DFT results

Calculations on an In atom (bonded to 5 O; to 6 O without the defect; 2.41 Å from the defect) at an O vacancy (charge 0; the missing O was bonded to 1 In and 2 Ga; nearest metals Ga at 1.5 Å, Ga at 1.7 Å, In at 2.4 Å, In at 3.2 Å and Ga at 3.6 Å) in amorphous InGaZnO4 (cooled at 3 K/ps) with r2SCAN (remark: such values missed their lab check, which had only other elements; a learned potential made the glass) yield a quadrupole coupling C_Q of ¹¹⁵In of 367 MHz and a field-gradient asymmetry η of 0.44.